Q: What does SevenNet-l3i5 (machine-learned potential) give for CsLiPbF6 (P312)?
A: The elastic modulus C44 is 9.90 GPa, the Poisson's ratio (Hill) is 0.301, the isotropic aggregate V_P is 2.798 km s⁻¹, the transverse sound velocity v_t of the polycrystalline aggregate is 1.493 km s⁻¹ and the θ_D from elastic constants is 182.7 K.